HSE06+rVV10 on r²SCAN+rVV10 geometries predicts that one Ir atom on free-standing graphene with a single C vacancy whose 3 rim atoms are replaced by N (remark: not checked against measurements; assumes that the spin changes freely; leaving the opening costs more) has an energy barrier for passing through the monolayer from the landing site of 2.23 eV.

r²SCAN+rVV10//rev-vdW-DF2 predicts that the decomposition of surface-bound CH3CHCH2 to surface-bound CH2CHCH2 and hydrogen adatom on Ir(111) (remark: the same calculation in rev-vdW-DF2 missed its lab check) has an activation barrier relative to the adsorbed reactant of 0.45 eV and a transition-state energy relative to the gas-phase reactant of -1.15 eV.

r2SCAN gives an O atom (bonded to 3 Ga; 2.83 Å from the defect) at an O vacancy holding one H (charge -1; as H on metal; the missing O was bonded to 1 Ga and 3 Zn; nearest metals Ga at 1.7 Å, Zn at 2.0 Å, Zn at 2.7 Å, Zn at 3.1 Å and Zn at 3.2 Å) in amorphous oxide with a metal composition of In:Ga:Zn = 1:3:6 (remark: such values missed their lab check; a learned potential made the glass; it may ionize in a larger cell; metals trap two of the electrons, and in HSE06 such forms are almost never as stable as charge +1) a NQCC C_Q for ¹⁷O of 5.30 MHz and an asymmetry parameter η of the electric field gradient tensor of 0.71.

CCSD(T)//ωB97X-D3(BJ) predicts that gaseous W(PF3) (name: (trifluorophosphine)tungsten) (remark: not checked against measurements; a ground state's spin is unsure; spin-contaminated; lacks the spin-orbit correction) has a vertical detachment energy (VDE) of the anion of 2.37 eV.

HSE06 predicts that Se-site P (P_Se) in cristobalite-like germanium(IV) selenide [No. 122] has a shortest P–Ge separation, defect charge +1 of 2.28 Å, a P displacement from the ideal lattice site, charge state +1 of 0.90 Å, a shortest P–Ge separation, defect charge 0 of 2.33 Å, a P displacement from the ideal lattice site, charge state 0 of 0.19 Å, a shortest P–Ge separation, defect charge -1 of 2.24 Å and a P displacement from the ideal lattice site, charge state -1 of 0.09 Å.

r²SCAN+rVV10 gives hydroxylated monoclinic HfO2 (001) slab, 7.6 bridging OH per nm², 5.7 OH per nm² replaced by F (1.05 nm² slab cell) a Q_Bader (mean) of added F bound to 2 Hf of -0.77 e and a d_F-Hf (avg.), added F bound to 2 Hf of 2.124 Å.

rev-vdW-DF2 predicts that SiH2Br2/MoSi2(110) (tetragonal phase, Mo/Si-terminated) (remark: a pose with a barely broken bond is lower; some starts fell apart, so it may be short-lived) has a minimum bond length from adsorbed-species silicon to surface molybdenum of 2.47 Å, a minimum bond length from adsorbed-species hydrogen to surface molybdenum of 1.80 Å, a minimum bond length from adsorbed-species bromine to surface molybdenum of 2.69 Å, a maximum Br–Si bond distance in the adsorbate of 2.61 Å and a maximum Si–H bond distance in the adsorbate of 1.79 Å.

PBEsol predicts that chemical (antisite) disorder in copper dialuminide [No. 140] (long-range order parameter S = -0.01, with 1 fully ordered and 0 fully disordered) (remark: the lattice partly rebuilt itself on relaxing; a cell changed shape, which a film might not allow) has a density of 4.37 g/cm3 and a relative volume difference from the pristine crystal with the same number of sites (uncertain by 0.5 percentage points or more) of 2.7 %.

RPBE on rescaled r²SCAN geometries predicts that niobium monoarsenide [No. 109] has a bulk density of states at the Fermi energy of 0.0539 states/(eV atom).

r²SCAN + T-matrix and Boltzmann transport predicts that Ga-site Sr (Sr_Ga) in wurtzite gallium mononitride (q = -1, defect density 1×10²⁰ cm⁻³, without phonon-carrier scattering) (remark: this method missed its lab check on dopants that give free carriers) has an average phonon-defect scattering rate at 1 THz due to the mass difference only of 0.0031 ns⁻¹, an average phonon-defect scattering rate at 1.5 THz due to the mass difference only of 0.017 ns⁻¹, an average phonon-defect scattering rate at 2 THz due to the mass difference only of 0.058 ns⁻¹, an average phonon-defect scattering rate at 3 THz due to the mass difference only of 0.42 ns⁻¹, an average phonon-defect scattering rate at 4 THz due to the mass difference only of 3.1 ns⁻¹ and an average phonon-defect scattering rate at 6 THz due to the mass difference only of 6.3 ns⁻¹.

r2SCAN predicts that O vacancy with added N near the amorphous SiO2/amorphous InGaZnO4 interface (z = 1.6 Å into amorphous SiO2, with z = 0 at interface 1) (remark: one site in one model; one charge is only metastable; the same calculation in HSE06 missed its lab check) has a defect level (+1/0) above EV of a-InGaZnO4 of -0.08 eV.

HSE06 predicts that an interstitial Sc atom (Sc_i) in elemental silicon-I (overall spin moment 0 μB when the defect charge is +3, 1 μB when it is +2) has a (3+/2+) triple donor level above the valence band of 0.11 eV and a (3+/2+) triple donor level below the conduction band of 1.03 eV.

r²SCAN + Kubo-Greenwood on PBEsol geometries predicts that structurally amorphous Rh65C35 (liquid-quenched, without atomic vibrations) (remark: this method missed its lab check on glasses; some light atoms bonded to each other; a learned potential made the glass) has a residual resistivity ρ0 of 139 μΩ-cm.

HSE06 on r²SCAN geometries predicts that an O atom (bonded to 3 In and 1 Zn; 3.14 Å from the defect) at an O vacancy (charge 0; the missing O was bonded to 2 In and 2 Zn; nearest metals In at 1.8 Å, In at 2.2 Å, Zn at 2.4 Å, Zn at 3.0 Å and Zn at 3.4 Å) in amorphous oxide with a metal composition of In:Ga:Zn = 1:1:4 (remark: such values missed their lab check; a learned potential made the glass; it may ionize in a larger cell) has a NQCC C_Q for ¹⁷O of 2.82 MHz.

harmonic transition-state theory on optB88-vdW//rev-vdW-DF2 gives CCCC* → CCC* + C* on Al/Sc-terminated Al3Sc(111) (remark: the same calculation in rev-vdW-DF2 missed its lab check on barriers) a log10 of the rate constant of the forward reaction in s⁻¹ at 200 °C of -0.6, a log10 of the rate constant of the forward reaction in s⁻¹ at 300 °C of 1.9 and a log10 of the rate constant of the forward reaction in s⁻¹ at 400 °C of 3.6.

ωB97M-V/SMD//B3LYP-D4 predicts that the aqueous cleavage of the Ge-H bond of Ge(SiH3)F2-H (a cluster model of SiGe) by OH⁻ (3 further explicit waters, etchant at 1 mol/L, associative path) (remark: this method missed its lab check; no saddle was found, so a constrained structure stands in for it) has a Gibbs energy of activation for TS1 measured from the separated reactants (Ge-O formation and H transfer, 25 °C) of 32.3 kJ mol⁻¹ and a ΔG‡(TS2) with respect to the separated reactants for Ge–H bond scission at 25 °C of 79.1 kJ mol⁻¹.

r²SCAN ΔSCF on r²SCAN+rVV10 geometries gives a surface Ge atom (bonded to 2 H and 2 Ge; 0.1 Å above the adsorbate-free surface's top heavy atom) beside reacted H2O2 (split into 2 × OH (on Si)) on dimerized (100) surface of Si0.5Ge0.5 with (2×1) periodicity and one hydrogen atom adsorbed on each dimer atom (adsorbed at a surface density of 0.82 × 10¹⁴ per cm²) (remark: one random arrangement of the alloy; a 3p hole stands in for the 3d one; other products may be lower) a Ge 3d5/2 binding energy (referenced to the vacuum level of the adsorbate-free surface, calibrated to one measured line) of 34.24 eV, a Ge 3d5/2 relative binding energy (substrate line set to zero) of 0.60 eV, a Ge 3d5/2 core-level shift excluding final-state screening, relative to the same line of the substrate of 0.22 eV and a final-state (screening) contribution to the Ge 3d5/2 binding energy shift from the substrate line of 0.38 eV.

HSE06 predicts that an N dangling bond (backed by three Ga) near the interface of Si3N4 on the polar faces of Al0.25Ga0.75N (0.9 Å into the Al0.25Ga0.75N from interface 2, the N face, (000-1), of Al0.25Ga0.75N against Si3N4, total charge 0, reaction: N• + H2 → N-H + H) (remark: one path at one site in one model; the released atom ends up bonded, not free; not checked against measurements) has a relative energy of the transition state (zero: separated neutral dangling bond and H2 gas molecule) of 0.84 eV, a formation energy of the final state from the neutral dangling bond and gas-phase H2 of -0.34 eV and a reaction energy from isolated reactants to isolated products of -0.20 eV.

HISS predicts that an O2_i molecule in a-In-Ga-Zn-O at an In:Ga:Zn atomic ratio of 2:1:2 (averaged over sites bordering voids, Fermi level at the bottom of the conduction band, O2 gas as reference) (remark: a learned potential made the glass; not checked against measurements, and a related check on crystals missed; without dispersion) has an energy required to form the defect in charge state 0 of 1.13 eV, an energy required to form the defect in charge state -1 of 0.11 eV and an energy required to form the defect in charge state -2 of -0.57 eV.

r2SCAN gives MnP-type rhodium monogermanide (r2SCAN cell and atomic positions, with c > a > b) a ballistic conductance per unit area across the (111) plane of 0.656 ×10¹⁵ S/m².

RPBE//rev-vdW-DF2 predicts that the reaction cyclo[CH2CHCHCHCHCH]* → C6H6* + H* on Cu(111) has an activation barrier relative to the adsorbed reactant of 0.38 eV.

optB88-vdW//rev-vdW-DF2 gives the reaction 3 RuSi(s) + Ru(acac)2(CO)2(g) → 3 SiO2(s) + 4 Ru(s) + 17/2 C(s) + 7/2 CH4(g) (acac: acetylacetonate) (remark: this method missed its lab check, putting depositions too far uphill) a ΔEel for the reaction of -15.09 eV, a ΔG at 200 °C with each gas at 1 bar of -15.77 eV, a ΔG at 300 °C with each gas at 1 bar of -15.88 eV and a ΔG at 400 °C with each gas at 1 bar of -15.97 eV.

transition-state theory on optB88-vdW//r²SCAN+rVV10 predicts that H2 adsorbed on clean C54-TiSi2(001) (in-plane cell area 1.57 nm²) (remark: not checked against measurements; the slab has a lower form) has an Arrhenius activation energy for molecular desorption (250 °C) of 0.27 eV, a log10(k_des/s⁻¹) for molecular desorption at 150 °C of 11.5, a log10(k_des/s⁻¹) for molecular desorption at 250 °C of 12.1, a log10(k_des/s⁻¹) for molecular desorption at 350 °C of 12.5 and a log10(k_des/s⁻¹) for molecular desorption at 450 °C of 12.8.

LAK ΔSCF on r²SCAN geometries predicts that an O atom (of a hydroxyl; neighbours Zn at 1.97 Å (which has 4 O), In at 2.16 Å (3 O), In at 2.55 Å (6 O); H at 0.968 Å; 0.97 Å from the defect) at interstitial H (charge -1; as a hydroxyl; nearest metals Zn at 2.4 Å, In at 2.6 Å, In at 3.0 Å, Ga at 3.2 Å and Ga at 3.2 Å) in InGaZnO4 (amorphous, low density, 5.24 g/cm³) (remark: a learned potential made the glass; metals trap two of the electrons, and in HSE06 such forms are almost never as stable as charge +1; includes a lasting rearrangement of the glass; without the cell's charged background, about 0.2 eV higher per unit of positive charge) has an EB(O 1s) − ⟨EB(O 1s, defect-free film)⟩ of 1.62 eV.

r²SCAN with HSE06 band edges predicts that an interstitial Ta atom (Ta_i) in α-trisilicon tetranitride (remark: a lower state may be missing; such peaks were too low in GaN) has a luminescence peak if a centre of charge +2 captures an electron radiatively of 2.82 eV.

dielectric-dependent range-separated hybrid r²SCAN predicts that V_S in free-standing monolayer GaS has a lowest-energy charge state for a mid-gap Fermi level of 0.00 e, a most positive stable charge state of 2 e and a lower end of the range of stable charges of -2 e.

rev-vdW-DF2 predicts that SiI3CH2CHCH2 adsorbed on Si-terminated MnP-type RhSi(011) (axes b < a < c) has a change in zero-point energy upon adsorption of 0.02 eV, a net QTAIM charge on the adsorbate of -1.08 e, a ΔΦ (after minus before adsorption) at one adsorbate per 1.58 nm² of -0.33 eV and a wavenumber of the stiffest harmonic adsorbate mode of 2961 cm^-1.

ωB97M-V/SMD//B3LYP-D4 with 12 explicit outer waters predicts that aqueous [SnF(OH)2]⁻ (trigonal pyramidal, singlet) has a net intrinsic atomic orbital charge of the outer-sphere water molecules of -0.39 e.

r²SCAN+rVV10 gives a full inhibitor layer of 1-octanethiol (bound by OctSH → C8H17S* + ½ H2) on Ru (0001), bare (1.57 nm² slab cell, inhibitor loading 5.7 molecules/nm²) (remark: this method missed its lab check on layers' densities and losses) an average energy change of the reaction per molecule of -2.77 eV and a ΔE_rxn for re-adsorbing the most weakly bound molecule of -2.88 eV.

transition-state theory on rev-vdW-DF2//r²SCAN+rVV10 predicts that the reaction O-H* + HfCl4 → O-HfCl3* + HCl at a full inhibitor layer of butanethiol (bound by BuSH + OH* → C4H9S* + H2O; 3.1 per nm²) on a-Ta2O5 (4.7 OH/nm²) (surface cell area 1.27 nm², p = 10 Pa) (remark: not checked against measurements; an unconfirmed saddle; one patch of a glass that a learned potential made; the slab has a lower form; with estimated vibrations) has a log10(net TOF / s⁻¹) at 150 °C, without competing reactions of 4.0, a log10(net TOF / s⁻¹) at 250 °C, without competing reactions of 3.8 and a log10(net TOF / s⁻¹) at 350 °C, without competing reactions of 3.3.

transition-state theory on optB88-vdW//r²SCAN+rVV10 gives the reaction MoO2Cl2 → MoOCl2* + O* at a full inhibitor layer of butanoic acid (bound by nPrCOOH → C4H7O* + O* + ½ H2; 3.9 per nm²) on Mo (110), bare (surface cell area 1.54 nm², p = 10 Pa) (remark: not checked against measurements; a lower path may exist; from a constrained structure, not a true saddle; the inhibitors move aside, over an unknown barrier; the rate leaves out the wait in a deeper state, so may be far too fast; the top may be a constrained point on the way into the layer; with estimated vibrations) an Arrhenius activation energy for reaction from the adsorbed state (400 °C) of 0.86 eV, a log10 of the rate constant from the adsorbed state in s⁻¹ at 400 °C of 7.5, a log10 of the backward rate constant (s⁻¹) at 400 °C of -0.2 and a log10 of the reaction probability at 400 °C of -3.0.

HSE06 predicts that Sc3SnB [No. 221] (geometry optimized at the r²SCAN level) has a ρλ at constant λ of 77.6 ×10⁻¹⁶ Ω m².